Simulation summary

| Formula | Case | Method | Remark | Result |
|---|---|---|---|---|
| amorphous Si3N4 with 4.3 NH2 and 4.3 NH per nm² | reaction CF3COOH → C2O2F3* + H*, 1.16 nm² cell | HSE06-D3(BJ)//r²SCAN+rVV10 | not checked against measurements; its edge-sharing tetrahedra may be unusually reactive; one patch of a glass that a learned potential made; the slab has a lower form | ΔE_rxn (separated reactants → adsorbed products) -1.38 eV |
| reaction Ru(Cp)* + O* → Ru* + cyclo[CH(O)CHCHCHCH]* on Ru(10-11) | - | r²SCAN+rVV10//rev-vdW-DF2 | this method puts whole depositions too far uphill | Δ_rE for separately adsorbed species 1.12 eV |
| the reaction CH3C(C)OH* → CH2C(C)OH* + H* on Cu(111) | - | RPBE//rev-vdW-DF2 | not checked against measurements | Δ_rE for separately adsorbed species 1.11 eV |
| HCOOH* + Br* → HCOO* + HBr* step on the (321) surface of Mo | - | r²SCAN+rVV10//rev-vdW-DF2 | not checked against measurements | Δ_rE for separately adsorbed species 1.50 eV |
| methylated a-SiO2 representing SiOCH, with surface densities of 2.8 nm⁻² for Si-CH3 and 1.4 nm⁻² for OH | reaction O-H* + WCl5 → O-WCl4* + HCl, A = 1.45 nm² per cell | HSE06-D3(BJ)//r²SCAN+rVV10 with a ωB97M-V cluster correction | not checked against measurements; one patch of a glass that a learned potential made; the slab may have a lower form | ΔE_rxn (separated reactants → adsorbed products) -0.88 eV; overall reaction energy, separated reactants to separated products -0.70 eV; energy of desorption of the volatile product 0.18 eV |
| otherwise H-covered Si(001) with a (2×1) reconstruction | reaction Ge2H6(g) → GeH3* + GeH3* (dissociative adsorption; GeH3 goes to the Si atom and GeH3 to the C atom) at the two atoms of one dimer (bare Si and bare C), A = 2.36 nm² per surface cell | ωB97M-V//r²SCAN+rVV10 | not checked against measurements; other bonds change too; the product isn't quite the equation's | product energy referenced to the separated reactants -1.21 eV |
| H2O* + Cl* → HCl* + OH* step on the (111) surface of Rh | - | rev-vdW-DF2 | not checked against measurements | Δ_rE for separately adsorbed species 1.49 eV |
| amorphous TiO2 surface with an OH density of 4.1 nm⁻² | reaction O-H* + HfCp(OMe)3 → O-Hf(OMe)3* + CpH (HfCp(OMe)3 = (cyclopentadienyl)trimethoxohafnium), A = 1.46 nm² per cell | r²SCAN+rVV10 | not checked against measurements; one patch of a glass that a learned potential made | ΔE_rxn (separated reactants → adsorbed products) -1.74 eV; overall reaction energy, separated reactants to separated products -1.28 eV; energy of desorption of the volatile product 0.45 eV |
| cleavage of hydrogen from surface-bound CHNH2, with CNH2 and H both staying adsorbed, on tetragonal WSi2(112) terminated by silicon | - | r²SCAN+rVV10//rev-vdW-DF2 | not checked against measurements; the surface itself rearranges | Δ_rE for separately adsorbed species -0.15 eV |
| *CH3C(CH2)(CH3)NH2 → *CH3C(CH)(CH3)NH2 + *H over Ir(111) | - | rev-vdW-DF2 | not checked against measurements | Δ_rE for separately adsorbed species -0.25 eV |
| surface decomposition of SiI3* to SiI2* + I* on the Si termination of TiSi2(111) in the C54 phase | - | RPBE//rev-vdW-DF2 | not checked against measurements | Δ_rE for separately adsorbed species -0.27 eV |
| bare cubic TaN(100), distorted | reaction MoO2Cl2 → MoOCl2* + O*, A = 1.54 nm² per cell | rev-vdW-DF2//r²SCAN+rVV10 | not checked against measurements; a structure isn't fully relaxed; its electronic state is in doubt; other bonds change too; the ideal slab's distortion is peculiar to this cell; the product is barely a minimum | ΔE_rxn (separated reactants → adsorbed products) -4.59 eV |
| W(110) (clean surface) | reaction MoO2Cl2 → MoO2Cl2* (between the inhibitors) at a full inhibitor layer of acetylacetone (enol) (bound by Hacac → C5H7O2* + ½ H2; 2.7 per nm²), A = 1.48 nm² per cell | rev-vdW-DF2//r²SCAN+rVV10 | not checked against measurements | ΔE_rxn (separated reactants → adsorbed products) -2.45 eV |
| TiN(111) + 1 ML O (next-layer N sites) + 1/3 ML H (on O) | reaction O-H* + HfCl4 → O-HfCl3* + HCl, A = 0.93 nm² per cell | r²SCAN+rVV10 | not checked against measurements; other bonds change too | ΔE_rxn (separated reactants → adsorbed products) -1.56 eV; overall reaction energy, separated reactants to separated products -1.30 eV; energy of desorption of the volatile product 0.26 eV |
| surface step SiHOC(CH3)(CHC(CH3)(O))* → SiOC(CH3)(CHC(CH3)(O))* + H* on the Co/Si-terminated CoSi(100) surface | - | optB88-vdW//rev-vdW-DF2 | not checked against measurements | Δ_rE for separately adsorbed species 0.26 eV |
| CH2CCHCHCHCHCHCH_ads → CHCHCHCHCHCHCCH_ads + H_ads on aluminum-terminated theta-phase CuAl2(001) | - | r²SCAN+rVV10//rev-vdW-DF2 | not checked against measurements | Δ_rE for separately adsorbed species 0.62 eV |
| CH2C(a) → CH2(a) + C(a) on TiAl(110) (γ phase, Al-terminated) | - | r²SCAN+rVV10//rev-vdW-DF2 | not checked against measurements; the slab's lower magnetic state isn't used | Δ_rE for separately adsorbed species -0.41 eV |
| Si(100)-(2×1), with one H on each dimer atom | etch step F2(g) → F (on a further Si and a further Si) + F (on its neighbour Si), with the surface's Si-Si parted (the first reaction of F2 near the Si-Si back bond of (*Ge)(*Si)(*SiH)SiH; Ge in place of one of the site's Si neighbours), 1.18 nm² cell | ωB97M-V//r²SCAN+rVV10 | not checked against measurements | energy of reaction, separated reactants to product -5.72 eV |
| H loss from cyclo[CH2CH2CH2CH2CH2CH2]* to the surface, giving cyclo[CH2CH2CH2CH2CH2CH]* + H*, on Co(0001) | - | r²SCAN+rVV10//rev-vdW-DF2 | not checked against measurements | Δ_rE for separately adsorbed species 0.17 eV |
| borophosphosilicate glass with three B and two P to 14 Si (modelled as Si28B6P4O75) | reaction B-O + HCl → B-Cl + H-O of one molecule with one B-O bond, mean over 3 typical bonds | rev-vdW-DF2 on r²SCAN+rVV10 geometries | the same calculation in r2SCAN+rVV10 missed its lab check on reaction energies; the glass is a bond-switching model; at some sites the attacked bond doesn't fully break | reaction energy relative to the gas-phase molecule and the pristine glass (negative = exothermic) 0.54 eV |
| reaction Ni(acac)* → Ni(CH3C(O)CHC(CH2)O)* + H* on Ni/Si-terminated NiSi(111) | acac: acetylacetonate | r²SCAN+rVV10//rev-vdW-DF2 | this method puts whole depositions too far uphill | Δ_rE for separately adsorbed species -0.12 eV |
| reaction Mo((CH3)3CNH)((CH3)3CN)(NH)* → Mo((CH3)3CN)(NH)* + (CH3)3CNH* on Mo/N-terminated β-Mo2N(001) | - | optB88-vdW//rev-vdW-DF2 | this method puts whole depositions too far uphill; the program warned about an electronic state | Δ_rE for separately adsorbed species 0.03 eV |
| RhCl(PF3)2* + H* → Rh(PF3)2* + HCl* on Si-terminated RhSi(011) (MnP-type, b < a < c) | - | RPBE//rev-vdW-DF2 | this method puts whole depositions too far uphill | Δ_rE for separately adsorbed species 0.92 eV |
| amorphous HfO2 slab with a coverage of 6.7 OH nm⁻², holding the Ru(dmbd)(CO)2 fragment left when Ru(dmbd)(CO)3 loses CO | reaction Ru(dmbd)(CO)2* + H2 → Ru(dmbd)(CO)2(H2) (which leaves the surface), A = 1.19 nm² per cell | rev-vdW-DF2//r²SCAN+rVV10 | not checked against measurements; one patch of a glass that a learned potential made; the precursor's own reaction is doubtful; the reference surface relaxed to a lower form | ΔE_rxn (separated reactants → adsorbed products) -0.11 eV; overall reaction energy, separated reactants to separated products 0.68 eV; energy of desorption of the volatile product 0.79 eV |
| reaction COOH* → CO* + OH* on Mo/Si-terminated tetragonal MoSi2(110) | - | rev-vdW-DF2 | not checked against measurements | Δ_rE for separately adsorbed species -1.25 eV |
| otherwise clean Si0.5Ge0.5(001)-(2×1) coherently strained to Si (−2.0% strain) | reaction BCl2* → BCl* + Cl* (decomposition of an adsorbed fragment; the group's Cl moves to a surface Si atom that is two bonds from its site, and its B atom bonds to a surface Ge atom that is two bonds from its site) at the two atoms of one dimer (Si-BCl2 and Si-Cl), A = 2.36 nm² per surface cell | r²SCAN+rVV10 | not checked against measurements; one random arrangement of the alloy | energy of reaction to the product, lowest-energy site found -0.36 eV |
| elementary step MoI* + H* → Mo* + HI* on Mo3Si(110) with Si termination | - | rev-vdW-DF2 | this method puts whole depositions too far uphill | Δ_rE for separately adsorbed species 1.71 eV |